Simulation summary

Q: What does DFT (r2SCAN) give for rhombohedral Pa₄PuO₁₀ in R-3m?
A: The Bader partial charge averaged over Pa sites is 2.77 e, the Bader partial charge averaged over Pu sites is 2.15 e and the Bader partial charge averaged over O sites is -1.32 e.